DFT results

vdW-DF-cx predicts that Rb3NaMg4F12 (Im-3m) (remark: doubtful: it includes the strain energy of another functional's geometry) has a RbMgF$_3$–NaMgF$_3$ mixing energy (Pm$\bar{3}$m endmembers as reference) of 4.326 meV/atom.